Computed values

Cl4GeMn (C2/m, monoclinic) by LDA (remark: doubtful) → electron effective mass 1.92 mₑ
ordered BaSrSi0.75Ge0.25 (P-43m, cubic) by r²SCAN → electron effective mass 1.12 mₑ
CdHg2SeTe2 (C2, monoclinic) by r²SCAN → electron effective mass 0.35 mₑ
Al2O5Si (Cmcm, orthorhombic) by r²SCAN → electron effective mass 0.41 mₑ